DFT results

* Mg2SnN (space group R-3m): DFT (r2SCAN) imaginary part of the interband dielectric function at 3 eV 5.6, imaginary part of the interband dielectric function at 5 eV 6.0
* monoclinic Ga2 La2 Si1 (space group C2/m): DFT (r2SCAN) imaginary part of the interband dielectric function at 3 eV 13, imaginary part of the interband dielectric function at 5 eV 8.2
* monoclinic Bi1 Pd3 Te1 (space group P2/m): DFT (r2SCAN) imaginary part of the interband dielectric function at 0.5 eV 82, imaginary part of the interband dielectric function at 0.75 eV 44, imaginary part of the interband dielectric function at 1 eV 29, imaginary part of the interband dielectric function at 1.25 eV 24, imaginary part of the interband dielectric function at 1.5 eV 16, imaginary part of the interband dielectric function at 2 eV 15
* rhombohedral S1 Sb1 Zr2 (space group R3m): DFT (r2SCAN) imaginary part of the interband dielectric function at 3 eV 13, imaginary part of the interband dielectric function at 5 eV 7.5
* tetragonal Al4 Ga3 Sn1 Sr2 (space group P-4m2): DFT (r2SCAN) imaginary part of the interband dielectric function at 0.5 eV 27, imaginary part of the interband dielectric function at 0.75 eV 26, imaginary part of the interband dielectric function at 1 eV 18, imaginary part of the interband dielectric function at 1.25 eV 17, imaginary part of the interband dielectric function at 1.5 eV 23, imaginary part of the interband dielectric function at 2 eV 30
* hexagonal Ga1 Si5 Sr4 Zn2 (space group P-6m2): DFT (r2SCAN) imaginary part of the interband dielectric function at 3 eV 17, imaginary part of the interband dielectric function at 5 eV 6.7
* La2RhPdZn (space group P21/m): DFT (r2SCAN) imaginary part of the interband dielectric function at 3 eV 15, imaginary part of the interband dielectric function at 5 eV 7.0
* tetragonal Ag1 La1 Ni1 Sn2 (space group P4/nmm): DFT (r2SCAN) imaginary part of the interband dielectric function at 0.5 eV 41, imaginary part of the interband dielectric function at 0.75 eV 30, imaginary part of the interband dielectric function at 1 eV 23, imaginary part of the interband dielectric function at 1.25 eV 16, imaginary part of the interband dielectric function at 1.5 eV 16, imaginary part of the interband dielectric function at 2 eV 15
* CaTa4Se8 (space group R-3m): DFT (r2SCAN) imaginary part of the interband dielectric function at 3 eV 2.6, imaginary part of the interband dielectric function at 5 eV 8.2
* Lu3TlC (space group Pm-3m): DFT (r2SCAN) imaginary part of the interband dielectric function at 3 eV 18, imaginary part of the interband dielectric function at 5 eV 8.1
* ZrNb3Ru4 (space group Pmmm): DFT (r2SCAN) imaginary part of the interband dielectric function at 3 eV 29, imaginary part of the interband dielectric function at 5 eV 17
* Ti2Ir9Zn (space group P4/mmm): DFT (r2SCAN) imaginary part of the interband dielectric function at 3 eV 29, imaginary part of the interband dielectric function at 5 eV 8.1
* hexagonal Nb4 Pd1 S8 (space group P6<sub>3</sub>/mmc): DFT (r2SCAN) imaginary part of the interband dielectric function at 3 eV 12, imaginary part of the interband dielectric function at 5 eV 11
* BaPd2In2 (space group I4/mmm): DFT (r2SCAN) imaginary part of the interband dielectric function at 0.5 eV 82, imaginary part of the interband dielectric function at 0.75 eV 52, imaginary part of the interband dielectric function at 1 eV 37, imaginary part of the interband dielectric function at 1.25 eV 27, imaginary part of the interband dielectric function at 1.5 eV 19, imaginary part of the interband dielectric function at 2 eV 8.5
* orthorhombic Ag1 Ge1 Li4 (space group Cmcm): DFT (r2SCAN) imaginary part of the interband dielectric function at 0.5 eV 31, imaginary part of the interband dielectric function at 0.75 eV 19, imaginary part of the interband dielectric function at 1 eV 25, imaginary part of the interband dielectric function at 1.25 eV 24, imaginary part of the interband dielectric function at 1.5 eV 21, imaginary part of the interband dielectric function at 2 eV 15
* AuBe5-type LuCu<sub>5</sub>: DFT (r2SCAN) imaginary part of the interband dielectric function at 3 eV 8.3, imaginary part of the interband dielectric function at 5 eV 7.2
* Sc2Pt9Ga (space group P4/mmm): DFT (r2SCAN) imaginary part of the interband dielectric function at 3 eV 21, imaginary part of the interband dielectric function at 5 eV 8.7
* hexagonal Mg1 Sr1 Zn2 (space group P6<sub>3</sub>/mmc): DFT (r2SCAN) imaginary part of the interband dielectric function at 3 eV 6.5, imaginary part of the interband dielectric function at 5 eV 3.5
* monoclinic Mo2 Pd3 Pt2 (space group C2/m): DFT (r2SCAN) imaginary part of the interband dielectric function at 3 eV 23, imaginary part of the interband dielectric function at 5 eV 6.9
* orthorhombic Ge1 Sn1 Tb1 (space group Cmcm): DFT (r2SCAN) imaginary part of the interband dielectric function at 0.5 eV 58, imaginary part of the interband dielectric function at 0.75 eV 36, imaginary part of the interband dielectric function at 1 eV 21, imaginary part of the interband dielectric function at 1.25 eV 20, imaginary part of the interband dielectric function at 1.5 eV 20, imaginary part of the interband dielectric function at 2 eV 16
* ZnBi (space group P63/mmc): r2SCAN+rVV10 imaginary part of the interband dielectric function at 3 eV 9.6, imaginary part of the interband dielectric function at 5 eV 5.4
* tetragonal La2 Sn1 Y1 (space group P4/mmm): DFT (r2SCAN) imaginary part of the interband dielectric function at 0.5 eV 81, imaginary part of the interband dielectric function at 0.75 eV 51, imaginary part of the interband dielectric function at 1 eV 37, imaginary part of the interband dielectric function at 1.25 eV 29, imaginary part of the interband dielectric function at 1.5 eV 24, imaginary part of the interband dielectric function at 2 eV 19
* orthorhombic Pt1 Sc1 Si2 (space group Cmcm): DFT (r2SCAN) imaginary part of the interband dielectric function at 0.5 eV 42, imaginary part of the interband dielectric function at 0.75 eV 35, imaginary part of the interband dielectric function at 1 eV 30, imaginary part of the interband dielectric function at 1.25 eV 21, imaginary part of the interband dielectric function at 1.5 eV 18, imaginary part of the interband dielectric function at 2 eV 15
* orthorhombic Nb1 W2 (space group Fmmm): DFT (r2SCAN) imaginary part of the interband dielectric function at 3 eV 20, imaginary part of the interband dielectric function at 5 eV 23
* hexagonal As1 Hf3 Mo3 P2 (space group P-62m): DFT (r2SCAN) imaginary part of the interband dielectric function at 3 eV 20, imaginary part of the interband dielectric function at 5 eV 10
* NbW3Te6Se2 (space group Pmm2): r2SCAN+rVV10 imaginary part of the interband dielectric function at 0.5 eV 5.3, imaginary part of the interband dielectric function at 0.75 eV 1.4, imaginary part of the interband dielectric function at 1 eV 0.72, imaginary part of the interband dielectric function at 1.25 eV 0.90, imaginary part of the interband dielectric function at 1.5 eV 3.2, imaginary part of the interband dielectric function at 2 eV 10
* monoclinic Hf1 La1 N3 Zr1 (space group P2<sub>1</sub>/m): DFT (r2SCAN) imaginary part of the interband dielectric function at 0.5 eV 34, imaginary part of the interband dielectric function at 0.75 eV 29, imaginary part of the interband dielectric function at 1 eV 19, imaginary part of the interband dielectric function at 1.25 eV 17, imaginary part of the interband dielectric function at 1.5 eV 13, imaginary part of the interband dielectric function at 2 eV 5.1
* MoZn2 (space group Fd-3m): DFT (r2SCAN) imaginary part of the interband dielectric function at 3 eV 16, imaginary part of the interband dielectric function at 5 eV 8.4
* tetragonal Hf2 Rh1 Ta1 (space group P4/mmm): DFT (r2SCAN) imaginary part of the interband dielectric function at 0.5 eV 85, imaginary part of the interband dielectric function at 0.75 eV 62, imaginary part of the interband dielectric function at 1 eV 47, imaginary part of the interband dielectric function at 1.25 eV 33, imaginary part of the interband dielectric function at 1.5 eV 28, imaginary part of the interband dielectric function at 2 eV 17
* tetragonal Ag1 Au2 Ca1 (space group P4/mmm): DFT (r2SCAN) imaginary part of the interband dielectric function at 0.5 eV 22, imaginary part of the interband dielectric function at 0.75 eV 33, imaginary part of the interband dielectric function at 1 eV 36, imaginary part of the interband dielectric function at 1.25 eV 23, imaginary part of the interband dielectric function at 1.5 eV 20, imaginary part of the interband dielectric function at 2 eV 11
* tetragonal B1 Hf1 Rh1 Ru2 (space group P4/mmm): DFT (r2SCAN) imaginary part of the interband dielectric function at 3 eV 28, imaginary part of the interband dielectric function at 5 eV 12
* trigonal Al13 Ca7 (space group P-3m1): DFT (r2SCAN) imaginary part of the interband dielectric function at 3 eV 14, imaginary part of the interband dielectric function at 5 eV 4.6